Calculations on Ga2 S4 Sb1 in P4/nnc with DFT (r2SCAN) yield an electron effective mass in the ab plane of 3.8 m0 and an effective electron mass in the c direction of 1.9 m0.
With r2SCAN+rVV10, we obtain for Gd1 Lu1 Sb2 in R-3m a net magnetization of 0.0 Bohr magnetons per atom.
Calculations on MgMnSnO4 in Imma with r2SCAN+U yield an incompressibility of 143 GPa.
With r2SCAN+rVV10, we obtain for Rh1 Sn1 Sr1 in P4/nmm a N(EF) including spin-orbit coupling of 0.66 per eV per atom.
With r2SCAN+rVV10, we obtain for C24H26Cr in P-1 a ΔEf of 0.0 eV atom⁻¹.
With r2SCAN+U, we obtain for Cs7 F15 Fe4 in P21/c a calculated electronic band gap of 3.0 eV.
With DFT (r2SCAN), we obtain for Li3CuNp2S6 in C2/m a volume of 19 Å³ per atom.
With r2SCAN+rVV10, we obtain for Am1 I1 O1 in P4/nmm a ΔEf of -2.6 eV atom⁻¹.
With DFT (r2SCAN), we obtain for Au1 Cu5 Pt6 in Immm a volume of 14 Å³ per atom.
With r2SCAN+rVV10, we obtain for C11H16O3 in C2221 an effective electron mass in the c direction of 12 m0, an electron effective mass along the a axis of 14 m0 and a me* along b of 18 m0.
Calculations on Au8 Cr1 In2 in Immm with DFT (r2SCAN) yield a net magnetization of 0.0 Bohr magnetons per atom.
Calculations on Fe2 Pd1 Rh1 in P4/mmm with DFT (r2SCAN) yield a ΔEf of -0.1 eV atom⁻¹.
Calculations on Ga8 Mg1 Pt6 in R-3 with DFT (r2SCAN) yield a color coordinate L* of 74, a CIELAB a* of -2, a CIE 1976 b* coordinate of -5 and a chroma in the CIE L*a*b* colour space of 5.
With r2SCAN+U, we obtain for Li1 O4 Ti2 in C2/m an energy offset ΔE to the next same-spin valence band of 0.01 eV.
Calculations on Hf5 N2 Zr3 in Ibam with DFT (r2SCAN) yield a plasma energy ħω_p of 2.86 eV, an RMS Fermi velocity of 2.63 ×10⁵ m/s, a ρ0λ product of 17.3 ×10⁻¹⁶ Ω m², a minimum unscreened plasma frequency of 2.45 eV, a ħω_p (max) of 3.11 eV and a ρλ along the most favorable axis of 14.6 ×10⁻¹⁶ Ω m².
With hybrid DFT (HSE06), we obtain for EuCm3V4O16 in C222 a calculated electronic band gap of 3.0 eV.